Calculated properties

[r2SCAN] Lu8Te (P-62m): field gradient Vzz (Te) = -19.1 ×10²¹ V/m², field gradient's asymmetry (Te) = 0.00